{"formula": "CaPtH4", "case": "(001)-oriented film, thickness ≈ 10 Å, indices referred to the ordered cell, Cl substituted for the outermost H", "xc": "DFT-LDA", "remark": "doubtful", "E_vac − EF [eV]": 4.34}
{"formula": "Sb2AsS2", "sg": "C2/m, monoclinic", "case": "freestanding sheet, 1L", "xc": "SCAN+rVV10", "calculated lowest direct bandgap [eV]": 1.349}